DFT results

MVS run on RuCoGe2Si2 (space group R-3m, no. 166) finished: calculated band gap = 0.00 eV
r2SCAN run on Sc2TaFe (space group Imm2) finished: mean atomic volume = 18.1 Å3/atom